First-principles data

Task: estimate the r²SCAN result for the (11-20) surface of rhombohedral ZrSr4O6 (R-3c).
Answer: CH4 adsorption energy ΔE_ads in the molecular state from r2SCAN -0.20 eV